Calculated properties

With r2SCAN+rVV10, we obtain for PH3 adsorbed on fluorinated monoclinic ZrO2(001), with 7.5 bridging F per nm² (coverage 0.93 per nm², intact) a shortest P_ads–Zr_surf bond distance of 2.88 Å and a maximum change in P–H bond length upon adsorption of -0.011 Å.